DFT results

N8 Ta1 Y3 Zr3 (R-3m, No. 166) was studied in r2SCAN, where its 4d-projected electron count per Y site in the occupied bands equals 1.5, its occupied Y 4d band centre relative to E_F equals -3.89 eV, its 4d-projected electron count per Zr site in the occupied bands equals 2.2, its occupied Zr 4d band centre relative to E_F equals -4.24 eV, its 5d-projected electron count per Ta site in the occupied bands equals 2.7 and its occupied Ta 5d band centre relative to E_F equals -5.01 eV.

Within r2SCAN+U, Cs2PuBr4Cl2 (C2/m) is found to have a 5p-projected electron count per Cs site in the occupied bands of 6.0, a DOS-weighted average of E − E_VBM over occupied Cs 5p states of -6.47 eV, a 6d-projected electron count per Pu site in the occupied bands of 2.3, a 5f-projected electron count per Pu site in the occupied bands of 4.9, a DOS-weighted average of E − E_VBM over occupied Pu 5f states of -1.63 eV and a 4p-projected electron count per Br site in the occupied bands of 5.4.

Within r2SCAN, Ba1 In1 Rh1 Sn1 (R3m, No. 160) is found to have a 5p-projected electron count per In site in the occupied bands of 2.2, an occupied In 5p band centre relative to E_F of -2.52 eV, a 5s-projected electron count per Sn site in the occupied bands of 1.4, an occupied Sn 5s band centre relative to E_F of -7.44 eV, a 5p-projected electron count per Sn site in the occupied bands of 2.9 and an occupied Sn 5p band centre relative to E_F of -2.66 eV.

Within r2SCAN, Hf6 Nb1 Sn2 (P-62m, No. 189) is found to have a 5p-projected electron count per Sn site in the occupied bands of 3.1 and an occupied Sn 5p band centre relative to E_F of -2.99 eV.

Within r2SCAN+rVV10, Ba2 Bi1 P1 Zn1 (P2_1/m, No. 11) is found to have a 6p-projected electron count per Bi site in the occupied bands of 4.7, a DOS-weighted average of E − E_VBM over occupied Bi 6p states of -1.71 eV, a 3p-projected electron count per P site in the occupied bands of 4.9 and a DOS-weighted average of E − E_VBM over occupied P 3p states of -1.66 eV.

Bi1 Cs3 Se6 Y2 (C2/m, No. 12) was studied in r2SCAN+rVV10, where its 5p-projected electron count per Cs site in the occupied bands equals 6.0, its DOS-weighted average of E − E_VBM over occupied Cs 5p states equals -8.25 eV, its 4d-projected electron count per Y site in the occupied bands equals 1.7, its 6s-projected electron count per Bi site in the occupied bands equals 2.0, its DOS-weighted average of E − E_VBM over occupied Bi 6s states equals -9.68 eV and its 6p-projected electron count per Bi site in the occupied bands equals 2.2.

Within r2SCAN+U, Na2 Nb1 O6 U1 (P4mm, No. 99) is found to have a 2p-projected electron count per O site in the occupied bands of 4.8 and a DOS-weighted average of E − E_VBM over occupied O 2p states of -3.05 eV.

Ca1 Mg2 Sn2 Sr1 (P3m1, No. 156) was studied in r2SCAN, where its 5s-projected electron count per Sn site in the occupied bands equals 1.7, its occupied Sn 5s band centre relative to E_F equals -7.53 eV, its 5p-projected electron count per Sn site in the occupied bands equals 4.4 and its occupied Sn 5p band centre relative to E_F equals -2.03 eV.

Within r2SCAN, Rh2 Ru1 Y3 (P4/mmm, No. 123) is found to have a 4d-projected electron count per Y site in the occupied bands of 2.0, an occupied Y 4d band centre relative to E_F of -2.16 eV, a 4d-projected electron count per Ru site in the occupied bands of 7.5, an occupied Ru 4d band centre relative to E_F of -1.48 eV, a 4d-projected electron count per Rh site in the occupied bands of 8.4 and an occupied Rh 4d band centre relative to E_F of -2.29 eV.

sulphotsumoite (Bi3Te2S) was studied in r2SCAN+rVV10, where its 6s-projected electron count per Bi site in the occupied bands equals 1.9, its occupied Bi 6s band centre relative to E_F equals -11.30 eV, its 6p-projected electron count per Bi site in the occupied bands equals 2.7, its 5s-projected electron count per Te site in the occupied bands equals 1.9, its occupied Te 5s band centre relative to E_F equals -11.60 eV and its 5p-projected electron count per Te site in the occupied bands equals 4.4.

Within r2SCAN, SrHF (P4/nmm) is found to have a 1s-projected electron count per H site in the occupied bands of 1.7, a DOS-weighted average of E − E_VBM over occupied H 1s states of -1.31 eV, a 2p-projected electron count per F site in the occupied bands of 5.8 and a DOS-weighted average of E − E_VBM over occupied F 2p states of -4.70 eV.

Within r2SCAN, La3 Mn1 N5 (I4/mcm, No. 140) is found to have a 5d-projected electron count per La site in the occupied bands of 1.4, an occupied La 5d band centre relative to E_F of -3.10 eV, a 4f-projected electron count per La site in the occupied bands of 0.2, an occupied La 4f band centre relative to E_F of -2.03 eV, a 3d-projected electron count per Mn site in the occupied bands of 5.0 and an occupied Mn 3d band centre relative to E_F of -4.64 eV.

Within r2SCAN, Cu5 Hf1 Pd6 (Cmmm, No. 65) is found to have a 5d-projected electron count per Hf site in the occupied bands of 2.8, an occupied Hf 5d band centre relative to E_F of -3.55 eV, a 4d-projected electron count per Pd site in the occupied bands of 9.4, an occupied Pd 4d band centre relative to E_F of -3.13 eV, a 3d-projected electron count per Cu site in the occupied bands of 9.8 and an occupied Cu 3d band centre relative to E_F of -2.37 eV.

Within r2SCAN+rVV10, Tl3La3ZrS8 (R-3m) is found to have a 6s-projected electron count per Tl site in the occupied bands of 1.9, a DOS-weighted average of E − E_VBM over occupied Tl 6s states of -4.14 eV, a 6p-projected electron count per Tl site in the occupied bands of 0.9, a 5d-projected electron count per La site in the occupied bands of 1.7, a 4f-projected electron count per La site in the occupied bands of 0.2 and a DOS-weighted average of E − E_VBM over occupied La 4f states of -1.60 eV.

Within r2SCAN+rVV10, C12H14Cl2N2Pd (P-1, No. 2) is found to have a 2p-projected electron count per C site in the occupied bands of 2.8, a DOS-weighted average of E − E_VBM over occupied C 2p states of -5.03 eV, a 3p-projected electron count per Cl site in the occupied bands of 5.6 and a DOS-weighted average of E − E_VBM over occupied Cl 3p states of -1.70 eV.

Ag1 Nd1 Pb1 (P6_3mc, No. 186) was studied in r2SCAN, where its 5d-projected electron count per Nd site in the occupied bands equals 2.2, its occupied Nd 5d band centre relative to E_F equals -2.28 eV, its 4d-projected electron count per Ag site in the occupied bands equals 9.8, its occupied Ag 4d band centre relative to E_F equals -5.30 eV, its 6s-projected electron count per Pb site in the occupied bands equals 1.5 and its occupied Pb 6s band centre relative to E_F equals -9.19 eV.

Within r2SCAN, LaPd6Zn (P4/mmm) is found to have a 3d-projected electron count per Zn site in the occupied bands of 10 and an occupied Zn 3d band centre relative to E_F of -6.78 eV.

Co6 Fe5 Ge1 (Immm, No. 71) was studied in r2SCAN, where its 3d-projected electron count per Fe site in the occupied bands equals 6.6, its occupied Fe 3d band centre relative to E_F equals -3.64 eV, its 3d-projected electron count per Co site in the occupied bands equals 7.8, its occupied Co 3d band centre relative to E_F equals -2.92 eV, its 4s-projected electron count per Ge site in the occupied bands equals 1.5 and its occupied Ge 4s band centre relative to E_F equals -10.16 eV.

Cu3 Fe2 Pt2 (C2/m, No. 12) was studied in r2SCAN, where its 3d-projected electron count per Fe site in the occupied bands equals 6.6, its occupied Fe 3d band centre relative to E_F equals -3.36 eV, its 5d-projected electron count per Pt site in the occupied bands equals 9.1, its occupied Pt 5d band centre relative to E_F equals -3.81 eV, its 3d-projected electron count per Cu site in the occupied bands equals 9.8 and its occupied Cu 3d band centre relative to E_F equals -2.91 eV.

Within r2SCAN, B2 Rh5 Sn1 Y2 (P4/mbm, No. 127) is found to have a 5p-projected electron count per Sn site in the occupied bands of 2.7, an occupied Sn 5p band centre relative to E_F of -3.78 eV, a 2p-projected electron count per B site in the occupied bands of 2.4 and an occupied B 2p band centre relative to E_F of -4.18 eV.

Within r2SCAN, La1 O8 V2 Y1 (I-4m2, No. 119) is found to have a 5d-projected electron count per La site in the occupied bands of 1.1, a DOS-weighted average of E − E_VBM over occupied La 5d states of -2.43 eV, a 4f-projected electron count per La site in the occupied bands of 0.2, a DOS-weighted average of E − E_VBM over occupied La 4f states of -1.46 eV, a 4d-projected electron count per Y site in the occupied bands of 1.1 and a DOS-weighted average of E − E_VBM over occupied Y 4d states of -2.42 eV.

Within r2SCAN, Pd14 Sn1 Y1 (P4/mmm, No. 123) is found to have a 4d-projected electron count per Y site in the occupied bands of 1.9, an occupied Y 4d band centre relative to E_F of -3.12 eV, a 4d-projected electron count per Pd site in the occupied bands of 9.3, an occupied Pd 4d band centre relative to E_F of -2.50 eV, a 5s-projected electron count per Sn site in the occupied bands of 1.3 and an occupied Sn 5s band centre relative to E_F of -8.23 eV.

Mg3 O4 Zn1 (Pm-3m, No. 221) was studied in r2SCAN, where its 3d-projected electron count per Zn site in the occupied bands equals 9.9, its DOS-weighted average of E − E_VBM over occupied Zn 3d states equals -4.98 eV, its 2p-projected electron count per O site in the occupied bands equals 5.5 and its DOS-weighted average of E − E_VBM over occupied O 2p states equals -3.01 eV.

Br9 Cd1 Cs3 Hg2 (P-3m1, No. 164) was studied in r2SCAN+rVV10, where its 4p-projected electron count per Br site in the occupied bands equals 5.6 and its occupied Br 4p band centre relative to E_F equals -1.58 eV.

As4 S7 Sn1 (P2_1/m, No. 11) was studied in r2SCAN+rVV10, where its 3p-projected electron count per S site in the occupied bands equals 4.4 and its DOS-weighted average of E − E_VBM over occupied S 3p states equals -3.65 eV.

Ca1 Rh1 Zn11 (C2/m, No. 12) was studied in r2SCAN, where its 4d-projected electron count per Rh site in the occupied bands equals 8.9, its occupied Rh 4d band centre relative to E_F equals -2.58 eV, its 3d-projected electron count per Zn site in the occupied bands equals 10 and its occupied Zn 3d band centre relative to E_F equals -7.68 eV.

Within r2SCAN, Ni2S3 (R-3c) is found to have a 3d-projected electron count per Ni site in the occupied bands of 8.5, an occupied Ni 3d band centre relative to E_F of -2.88 eV, a 3p-projected electron count per S site in the occupied bands of 4.5 and an occupied S 3p band centre relative to E_F of -4.15 eV.

La2 Sn7 Y1 (Cmmm, No. 65) was studied in r2SCAN, where its 5s-projected electron count per Sn site in the occupied bands equals 1.5, its occupied Sn 5s band centre relative to E_F equals -7.07 eV, its 5p-projected electron count per Sn site in the occupied bands equals 2.5 and its occupied Sn 5p band centre relative to E_F equals -2.52 eV.

Within r2SCAN+rVV10, F6 H8 N2 Re1 (P-3m1, No. 164) is found to have a 2p-projected electron count per N site in the occupied bands of 4.2, a DOS-weighted average of E − E_VBM over occupied N 2p states of -8.91 eV, a 1s-projected electron count per H site in the occupied bands of 0.4, a DOS-weighted average of E − E_VBM over occupied H 1s states of -8.97 eV, a 5d-projected electron count per Re site in the occupied bands of 4.4 and a DOS-weighted average of E − E_VBM over occupied Re 5d states of -3.43 eV.

F3 K3 N3 O9 Sb1 (Cmc2_1, No. 36) was studied in r2SCAN, where its 3p-projected electron count per K site in the occupied bands equals 6.0, its DOS-weighted average of E − E_VBM over occupied K 3p states equals -11.37 eV, its 5s-projected electron count per Sb site in the occupied bands equals 1.6, its DOS-weighted average of E − E_VBM over occupied Sb 5s states equals -5.66 eV, its 5p-projected electron count per Sb site in the occupied bands equals 1.3 and its DOS-weighted average of E − E_VBM over occupied Sb 5p states equals -3.92 eV.

Within r2SCAN, Fe3 Ni1 Pd12 (P4/mmm, No. 123) is found to have a 3d-projected electron count per Fe site in the occupied bands of 6.3, an occupied Fe 3d band centre relative to E_F of -4.07 eV, a 3d-projected electron count per Ni site in the occupied bands of 8.6, an occupied Ni 3d band centre relative to E_F of -2.39 eV, a 4d-projected electron count per Pd site in the occupied bands of 9.3 and an occupied Pd 4d band centre relative to E_F of -2.94 eV.

C6H9N7O3 (P-1, No. 2) was studied in r2SCAN+rVV10, where its 2p-projected electron count per C site in the occupied bands equals 2.4, its DOS-weighted average of E − E_VBM over occupied C 2p states equals -5.42 eV, its 1s-projected electron count per H site in the occupied bands equals 0.6, its DOS-weighted average of E − E_VBM over occupied H 1s states equals -5.40 eV, its 2p-projected electron count per O site in the occupied bands equals 4.6 and its DOS-weighted average of E − E_VBM over occupied O 2p states equals -3.66 eV.